When ZrSn3S8 (zirconium tin sulfide) [R-3m] is calculated with GGA-PBEsol, the elastic stiffness coefficient c13 is 18.31 GPa, the elastic stiffness coefficient c33 is 77.58 GPa, the elastic stiffness coefficient c44 is 21.34 GPa and the isotropic Poisson ratio (VRH) is 0.242. We ran GGA-PBEsol on ordered Mg0.5Hg0.5Se0.5Te0.5 [R3m] and found that its elastic stiffness coefficient c13 is 27.51 GPa, its elastic stiffness coefficient c33 is 60.83 GPa, its elastic stiffness coefficient c44 is 11.17 GPa and its isotropic Poisson ratio (VRH) is 0.354. When MoSeTe [R3m] is calculated with LDA, the elastic stiffness coefficient c13 is 19.54 GPa, the elastic stiffness coefficient c33 is 46.54 GPa, the elastic stiffness coefficient c44 is 17.90 GPa and the isotropic Poisson ratio (VRH) is 0.231. We ran GGA-PBE on intermetallic NbNiAl2 [I-4m2] and found that its elastic stiffness coefficient c13 is 106.9 GPa, its elastic stiffness coefficient c33 is 185.7 GPa, its elastic stiffness coefficient c44 is 46.92 GPa and its isotropic Poisson ratio (VRH) is 0.349. When ordered In0.5Ga0.5S0.5Se0.5 [P-6m2] is calculated with rVV10, the elastic stiffness coefficient c13 is 12.85 GPa, the elastic stiffness coefficient c33 is 41.01 GPa, the elastic stiffness coefficient c44 is 8.29 GPa and the isotropic Poisson ratio (VRH) is 0.279. When TaWC (tantalum tungsten carbide) [P3m1] is calculated with GGA-PBEsol, the elastic stiffness coefficient c13 is 198.1 GPa, the elastic stiffness coefficient c33 is 548.6 GPa and the elastic stiffness coefficient c44 is 165.4 GPa. When TaMoN2 (tantalum molybdenum nitride) [P-3m1] is calculated with GGA-PBEsol, the elastic stiffness coefficient c13 is 213.5 GPa, the elastic stiffness coefficient c33 is 819.0 GPa and the elastic stiffness coefficient c44 is 286.9 GPa. When ordered W0.5Mo0.5SSe [P-6m2] is calculated with rev-vdW-DF2, the elastic stiffness coefficient c13 is 11.35 GPa, the elastic stiffness coefficient c33 is 52.09 GPa, the elastic stiffness coefficient c44 is 17.40 GPa and the isotropic Poisson ratio (VRH) is 0.207. We ran LDA on Y2Ni2SiTe [R3m] and found that its elastic stiffness coefficient c13 is 76.91 GPa, its elastic stiffness coefficient c33 is 151.8 GPa, its elastic stiffness coefficient c44 is 66.40 GPa, its isotropic Poisson ratio (VRH) is 0.280, its longitudinal sound speed in the polycrystalline material is 5.171 km s⁻¹ and its polycrystalline shear wave velocity is 2.857 km s⁻¹. When GeBi2S2Te2 [R3m] is calculated with rVV10, the elastic stiffness coefficient c13 is 21.15 GPa, the elastic stiffness coefficient c33 is 39.44 GPa, the elastic stiffness coefficient c44 is 22.71 GPa and the isotropic Poisson ratio (VRH) is 0.275. When TiWN (titanium tungsten nitride) [P3m1] is calculated with GGA-PBEsol, the elastic stiffness coefficient c13 is 190.7 GPa, the elastic stiffness coefficient c33 is 469.4 GPa, the elastic stiffness coefficient c44 is 128.1 GPa, the isotropic Poisson ratio (VRH) is 0.277, the longitudinal sound speed in the polycrystalline material is 6.394 km s⁻¹ and the polycrystalline shear wave velocity is 3.552 km s⁻¹. We ran PBE+D3(BJ) on ordered In0.8Al0.2P [R3m] and found that its elastic stiffness coefficient c13 is 38.87 GPa, its elastic stiffness coefficient c33 is 130.1 GPa and its elastic stiffness coefficient c44 is 28.84 GPa. When ordered AlAs0.75Sb0.25 [R3m] is calculated with GGA-PBE, the elastic stiffness coefficient c13 is 30.76 GPa, the elastic stiffness coefficient c33 is 125.3 GPa, the elastic stiffness coefficient c44 is 31.80 GPa, the isotropic Poisson ratio (VRH) is 0.254, the calculated Vickers hardness (empirical relation) is 5.458 GPa and the longitudinal sound speed in the polycrystalline material is 5.402 km s⁻¹. We ran GGA-PBE on PbCdF4 [R-3m] and found that its elastic stiffness coefficient c13 is 66.89 GPa, its elastic stiffness coefficient c33 is 115.8 GPa, its elastic stiffness coefficient c44 is 31.86 GPa and its isotropic Poisson ratio (VRH) is 0.385. When In2AlP2As [P3m1] is calculated with GGA-PBEsol, the elastic stiffness coefficient c13 is 39.17 GPa, the elastic stiffness coefficient c33 is 132.2 GPa, the elastic stiffness coefficient c44 is 29.89 GPa, the isotropic Poisson ratio (VRH) is 0.288, the calculated Vickers hardness (empirical relation) is 5.141 GPa and the longitudinal sound speed in the polycrystalline material is 5.068 km s⁻¹. We ran GGA-PBEsol on InScZnO4 (indium scandium zinc oxide) [R3m] and found that its elastic stiffness coefficient c13 is 95.64 GPa, its elastic stiffness coefficient c33 is 225.5 GPa and its elastic stiffness coefficient c44 is 52.18 GPa. We ran PBE+D3(BJ) on ordered In0.5Ga0.5Se [P6_3mc] and found that its elastic stiffness coefficient c13 is 10.59 GPa, its elastic stiffness coefficient c33 is 37.45 GPa and its elastic stiffness coefficient c44 is 8.80 GPa. We ran GFN1-xTB (tight binding) on Mo4S7Se [P3m1] (remark: doubtful: it relaxed to a cell whose proportions differ from the given one's by over 8%) and found that its elastic stiffness coefficient c13 is 11.16 GPa, its elastic stiffness coefficient c33 is 78.89 GPa, its elastic stiffness coefficient c44 is 6.71 GPa and its isotropic Poisson ratio (VRH) is 0.302. When Hf2N2ClBr [R3m] is calculated with LDA, the elastic stiffness coefficient c13 is 19.80 GPa, the elastic stiffness coefficient c33 is 52.15 GPa, the elastic stiffness coefficient c44 is 11.27 GPa and the isotropic Poisson ratio (VRH) is 0.306. We ran PBE+D3(BJ) on InGaSeTe [R3m] and found that its elastic stiffness coefficient c13 is 12.48 GPa, its elastic stiffness coefficient c33 is 34.48 GPa, its elastic stiffness coefficient c44 is 11.41 GPa and its isotropic Poisson ratio (VRH) is 0.247. When BiMnO3 [R3c] is calculated with GGA-PBEsol, the elastic stiffness coefficient c13 is 78.01 GPa, the elastic stiffness coefficient c33 is 156.7 GPa, the elastic stiffness coefficient c44 is 54.60 GPa and the largest atomic spin magnetic moment is 3.239 μB. In the lab, BiMnO3 (monoclinic perovskite, C2) shows an ordered moment of 3.2 μB (for Mn, 20 K, neutron powder diffraction). We ran GGA-PBEsol on Mg4ZnO5 [R-3m] and found that its elastic stiffness coefficient c13 is 79.05 GPa, its elastic stiffness coefficient c33 is 340.3 GPa and its elastic stiffness coefficient c44 is 92.96 GPa. When ordered CdSe0.8Te0.2 [I-4m2] is calculated with GGA-PBE, the elastic stiffness coefficient c13 is 37.16 GPa, the elastic stiffness coefficient c33 is 53.54 GPa, the elastic stiffness coefficient c44 is 20.21 GPa, the isotropic Poisson ratio (VRH) is 0.348, the longitudinal sound speed in the polycrystalline material is 3.405 km s⁻¹ and the polycrystalline shear wave velocity is 1.643 km s⁻¹. When AlGa2PAs2 [I-4m2] is calculated with GGA-PBEsol, the elastic stiffness coefficient c13 is 54.40 GPa, the elastic stiffness coefficient c33 is 117.2 GPa and the elastic stiffness coefficient c44 is 56.47 GPa.